- ScHfN(10-11) (P3m1): r²SCAN surface energy γ 1.5 J m-2
- SnBe2SiSb4 (I-4), (100) slab: r²SCAN surface energy γ 0.8 J m-2
- FePt<sub>5</sub>Ga<sub>2</sub>(111) (Cmmm): r²SCAN surface energy γ 1.8 J m-2
- TiW<sub>3</sub>N<sub>4</sub>(100) (Pm-3m): r²SCAN (remark: perhaps lowered by a distortion) surface energy γ 0.4 J m-2
- La<sub>3</sub>GdO(211) (Pm-3m): r²SCAN surface energy γ 0.9 J m-2
- BiScTe<sub>3</sub>(0001) (R3m): r²SCAN surface energy γ 0.1 J m-2
- Ti<sub>4</sub>GaC<sub>2</sub>(10-11) (P6<sub>3</sub>/mmc): r²SCAN+rVV10 surface energy γ 2.5 J m-2
- ZnS (P6222), (20-23) surface: r²SCAN+rVV10 (remark: perhaps lowered by a distortion) surface energy γ 0.7 J m-2
- CaNdAlO4 (I4mm), (100) surface: r²SCAN surface energy γ 1.5 J m-2
- Cd<sub>2</sub>Sn<sub>2</sub>As<sub>3</sub>P(30-1) (C2): r²SCAN surface energy γ 0.6 J m-2
- In<sub>8</sub>SiO<sub>14</sub>(101) (Pmc2<sub>1</sub>): r²SCAN surface energy γ 0.8 J m-2
- MgZnSiTe4 (I-4), (103) surface: r²SCAN (remark: may be polar) surface energy γ 0.4 J m-2